First-principles data

formula	space group	system	theory	result
UPt2Sn	P63/mmc	Ga substituting for Sn, 1 in 8	r2SCAN	density of states within about 0.4 eV of the Fermi level 0.903 states/eV per atom; spin polarisation near the Fermi level 34.38 %; net spin moment of the cell 19.2 μB; largest spin moment on one atom 2.041 μB
tetragonal lanthanum yttrium manganese silicide (LaYMn$_{4}$Si$_{4}$)	P4/mmm	-	r2SCAN+rVV10	density of states within about 0.4 eV of the Fermi level 0.569 states/eV per atom; spin polarisation near the Fermi level -30.15 %; largest spin moment on one atom 2.393 μB